Simulation summary

compound	symmetry	theory	remark	computed energy band gap [eV]
MnCu2SiTe4	I-42m	DFT-HSE06	-	1.47
GaZn2AgSe4	I-42m	DFT-HSE06	-	1.84
Ce2SnBr8	C2/m	r²SCAN+rVV10	-	1.04
BiLa3O3	C2/m	DFT-HSE06	-	1.07
TlRbSO4	Cmcm	DFT-HSE06	-	4.70
DyCe3K4S8	R-3m	DFT-HSE06	4f levels left out	2.87
IrPuSrO6	P-31c	DFT-HSE06	-	1.27
La2PdPt4Si3	P-4m2	DFT-r2SCAN	-	0.00
GaPd2Y6	Immm	DFT-r2SCAN	-	0.00
DyAl	Pm-3m	DFT-r2SCAN	4f levels left out	0.00
MnHf2Si2	P4/mbm	DFT-r2SCAN	-	0.00
Rb2SiCl6	Fm-3m	DFT-HSE06	-	4.43
BaSeF6	R-3m	DFT-HSE06	-	5.20
VScSi	P4/nmm	DFT-r2SCAN	-	0.00
ReRb2Br2Cl4	I4/mmm	DFT-HSE06	-	2.91
Ag3Zn2F8	C2/m	DFT-r2SCAN	-	0.22